{"formula": "InAs", "sg": "F-43m", "case": "in shear on (111) along [1-10], other stresses relaxed", "xc": "RPBE", "true shear stress at a shear strain of 36.8% [GPa]": 3.74, "true shear stress at a shear strain of 38.5% [GPa]": 3.54}
{"formula": "tantalum trialuminide", "sg": "I4/mmm", "case": "D0₂₂, shear (001)/[010], all other stress components relaxed", "xc": "r²SCAN", "true shear stress at a shear strain of 1.4% [GPa]": 1.64, "true shear stress at a shear strain of 3.5% [GPa]": 4.07, "true shear stress at a shear strain of 7% [GPa]": 7.93, "true shear stress at a shear strain of 10.5% [GPa]": 11.4, "true shear stress at a shear strain of 14% [GPa]": 14.3, "true shear stress at a shear strain of 17.5% [GPa]": 16.5}
{"formula": "Cu3Sn", "sg": "Pmmn", "case": "D0a structure, axes b < c < a, in shear on (010) along [100], other stresses relaxed", "xc": "RPBE", "true shear stress at a shear strain of 17.5% [GPa]": 4.43, "true shear stress at a shear strain of 19.2% [GPa]": 4.29, "true shear stress at a shear strain of 21% [GPa]": 3.98}
{"formula": "barium metatitanate", "sg": "P4mm", "case": "tetragonal perovskite cell, (010) plane sheared in [101], only that shear stress nonzero", "xc": "r²SCAN", "remark": "in r2SCAN the structure is unstable, or nearly so, even before it's strained; the structure may change to another form before the highest stress; past the peak, where the crystal may have given way", "true shear stress at a shear strain of 36.8% [GPa]": 0.64}
{"formula": "Pd2Al3", "sg": "P-3m1", "case": "D513 structure, in shear on (11-20) along [0001], other stresses relaxed", "xc": "GGA-PBEsol", "remark": "the indices depend on the axes' setting, which may be turned 180° about c from the usual one", "true shear stress at a shear strain of 17.5% [GPa]": 8.73, "true shear stress at a shear strain of 18.4% [GPa]": 8.39, "true shear stress at a shear strain of 19.2% [GPa]": 1.86, "true shear stress at a shear strain of 21% [GPa]": 1.37}
{"formula": "hafnium(III) nitride", "sg": "Fm-3m", "case": "(111)[11-2] shear loading, all other σ_ij = 0", "xc": "r²SCAN", "true shear stress at a shear strain of 21% [GPa]": 34.0, "true shear stress at a shear strain of 24.5% [GPa]": 37.2}
{"formula": "Ti2AlC", "sg": "P63/mmc", "case": "MAX-phase structure, in shear on (10-10) along [-12-10], other stresses relaxed", "xc": "r²SCAN", "true shear stress at a shear strain of 21% [GPa]": 19.8, "true shear stress at a shear strain of 22.8% [GPa]": 19.2, "true shear stress at a shear strain of 24.5% [GPa]": 17.7}
{"formula": "Ni2Al3 intermetallic", "sg": "P-3m1", "case": "D513, (11-20) plane sheared toward [0001], other stresses relaxed", "xc": "r²SCAN", "remark": "the indices depend on the axes' setting, which may be turned 180° about c from the usual one", "true shear stress at a shear strain of 19.2% [GPa]": 14.4, "true shear stress at a shear strain of 21% [GPa]": 14.1}
{"formula": "germanium(II) telluride", "sg": "R3m", "case": "polar rhombohedral, (10-11) plane sheared in the [-12-10] direction, all other stresses relaxed to zero", "xc": "RPBE", "true shear stress at a shear strain of 1.4% [GPa]": 0.44, "true shear stress at a shear strain of 3.5% [GPa]": 1.09, "true shear stress at a shear strain of 5.2% [GPa]": 1.57, "true shear stress at a shear strain of 6.1% [GPa]": 1.77, "true shear stress at a shear strain of 7% [GPa]": 1.90, "true shear stress at a shear strain of 7.4% [GPa]": 1.88}
{"formula": "indium monophosphide", "sg": "P6_3mc", "case": "wurtzite-type, sheared along [1-100] on (0001) with the remaining stresses relaxed to zero", "xc": "r²SCAN", "true shear stress at a shear strain of 1.4% [GPa]": 0.39, "true shear stress at a shear strain of 3.5% [GPa]": 0.98, "true shear stress at a shear strain of 7% [GPa]": 1.93, "true shear stress at a shear strain of 10.5% [GPa]": 2.83, "true shear stress at a shear strain of 14% [GPa]": 3.63, "true shear stress at a shear strain of 17.5% [GPa]": 4.32}
{"formula": "germanium", "sg": "Fd-3m", "case": "ordered P-for-Ge substitution (1 per 16 Ge sites), F-43m Ge15P cell, zero net charge, (111)[11-2] shear deformation with all other strains free to relax", "xc": "RPBE", "true shear stress at a shear strain of 21% [GPa]": 3.94, "true shear stress at a shear strain of 24.5% [GPa]": 4.18, "true shear stress at a shear strain of 28% [GPa]": 4.28, "true shear stress at a shear strain of 29.8% [GPa]": 4.30, "true shear stress at a shear strain of 30.6% [GPa]": 4.30, "true shear stress at a shear strain of 31.5% [GPa]": 4.26}
{"formula": "scandium trialuminide", "sg": "Pm-3m", "case": "L1₂ structure, shear on (110) along [1-10], all other stresses relaxed", "xc": "GGA-PBEsol", "true shear stress at a shear strain of 18.6% [GPa]": 9.59, "true shear stress at a shear strain of 21% [GPa]": 9.28}